First-principles data

Compound  Space group  System  Functional  Remark  WF [eV]
MoFePtNi  -  (100) film, about 7 Å thick, with Ru for the outermost Fe  optB86b-vdW  doubtful  5.02
HfPdCu  I4mm  (110) surface, 11.9 Å film  DFT-PBEsol  -  4.43
PdCa2H4  I4/mmm, no. 139  (100) surface plane, 5.3-Å-thick slab  DFT-PBEsol  -  3.47
CaRuO3 (calcium ruthenium trioxide)  R-3c, no. 167  (11-20) surface plane, 8.2-Å-thick slab  DFT-PBEsol  -  4.57
Ga5Mn2Ti  I4/mmm, no. 139  (100) surface plane, 9.5-Å-thick slab  DFT-PBEsol  -  4.49
CoFe2Mn2  Fmmm, no. 69  (010) surface plane, 5.9-Å-thick slab  DFT-r2SCAN  doubtful  4.34
MgY3N  R-3c  (10-10) surface, 7.9 Å film  DFT-PBEsol  -  2.92
InPtMg  I4mm, no. 107  (110) surface plane, 14.7-Å-thick slab  optB88-vdW  -  4.49
SnNi2Te2  P63/mmc, no. 194  2D form, 2-layer  r2SCAN+D3(BJ)  -  5.01
NdN (neodymium(III) nitride)  Fm-3m, no. 225  (110) surface plane, 3.5-Å-thick slab  DFT-PBEsol  doubtful  1.68
NiSrGeN  P4/nmm, no. 129  (100) surface plane, 3.8-Å-thick slab  DFT-HSE06  doubtful  2.64
Al3RhMg2  P63/mmc, no. 194  (10-10) surface plane, 13.6-Å-thick slab  vdW-DF-cx  -  3.90
Sn2Ni  Pnma, no. 62  (100) surface plane, 10.1-Å-thick slab  DFT-r2SCAN  -  4.36
Bi4Hf5  I4/m, no. 87  (001) surface plane, 5.7-Å-thick slab  r2SCAN+D3(BJ)  -  4.33
AgMgBa  P4/nmm, no. 129  (100) surface plane, 11.7-Å-thick slab  DFT-r2SCAN  -  2.76
AgAu2  Cmcm, no. 63  (100) surface plane, 8.2-Å-thick slab  DFT-r2SCAN  -  4.65
CuNi3Y2  P63/mmc, no. 194  (10-10) surface plane, 8.8-Å-thick slab  DFT-PBEsol  -  3.17
Zn2PdNb  -  thin (110)-oriented layer, slab thickness of about 8 Å, indexed in the ordered cell, Nb atoms nearest the surface replaced with Ta  BLYP  -  3.60
Hf3ScTe8  C2/m, no. 12  2D form, 2-layer  r2SCAN+D3(BJ)  doubtful  5.52
Zn2NiSc3  Cmmm, no. 65  (010) surface plane, 6.9-Å-thick slab  rVV10  -  4.14
Pt2AgZn2  P4/mbm  (100) surface, 11.0 Å film  r2SCAN+SOC  doubtful: the k-mesh, or the interpolation on it, may be too coarse  4.69
Au3Sn2Bi  P21/m  (010) surface, 4.2 Å film  DFT-HSE06  -  4.34
Co2VSi3  R3m, no. 160  (11-20) surface plane, 3.7-Å-thick slab  HISS  -  4.63
AgAl  Fd-3m  (001) surface, 4.0 Å film  r2SCAN+D4  doubtful: the k-mesh, or the interpolation on it, may be too coarse  4.17